ZnGaInO4 (space group P2/m, #10), antisite Zn on the In sublattice, with its cations ordered, on the In site with 6 O neighbours at a mean 2.19 Å, net spin 2 μB at charge +1 and 1 μB at charge 0 | HISS (remark: this method missed its lab check) | ε(1+/0) − Ev: 0.69 eV | Ec − ε(1+/0): 3.35 eV